formula	symmetry	system	method	remark	substitution energy [eV]
tetragonal GaRh3Y2Ge4	P-4m2	Ga-site In (In_Ga), 1 out of 4	HSE06	-	0.41
tetragonal Ba4SbBiO	I4mm	Sb-site S (S_Sb), 1 out of 5	PBEsol	doubtful	-0.83
tetragonal MnMgP	P4/nmm	Mg-site Pb (Pb_Mg), 1 out of 8	LDA	doubtful: it includes the strain energy of another functional's geometry	5.49
cubic ordered Mg0.25Hg0.75S	P-43m	Mg-site In (In_Mg), 1 out of 4	r²SCAN	-	1.99
orthorhombic In3La5O	Fmmm	In-site Fe (Fe_In) (9-fold site), 1 out of 12	r²SCAN	-	3.04
hexagonal SnAgLa3S7	P63	S-site Br (Br_S) (site 3 of 3), 1 out of 28	HSE06	doubtful: it includes the strain energy of another functional's geometry	1.30
triclinic Ti2Hf5C7	P-1	C-site P (P_C) (site 2 of 4), 1 out of 14	PBEsol	-	0.77
antiperovskite SnSr3O	Pm-3m	O-site P (P_O), 1 out of 7	SevenNet-l3i5 (machine-learned potential)	-	4.57
monoclinic Sn2Tl2S3	C2/c	Sn-site Ga (Ga_Sn), 1 out of 8	HSE06	doubtful: it includes the strain energy of another functional's geometry	0.79
trigonal MoN	P3m1	N-site Br (Br_N), 1 out of 18	HSE06	-	6.41
Sc2GaAlN4	Pm	B substituting for Ga, 1 in 4	r²SCAN	-	1.03
triclinic AlAg2AsS4	P1	As-site P (P_As), 1 out of 4	PBEsol	doubtful: the cells may differ in a second way, such as a distortion that only some of them made, so their differences needn't come from the stated change	0.15
A15 Nb3Si	-	Nb-site Re (Re_Nb), 1 out of 24	SCAN+rVV10	-	-0.36
tetragonal Nb4N3	-	Nb-site Ca (Ca_Nb) (5-fold site), 1 out of 20	PET-OMat-S (machine-learned potential)	-	-0.40
tetragonal In4PAs2Sb	I-4	As-site N (N_As) (site 2 of 2), 1 out of 8	PBEsol	-	1.62
TiAl3-type InPd3	-	Pd-site Fe (Fe_Pd) (site 2 of 2), 1 out of 24	PBEsol	doubtful	1.06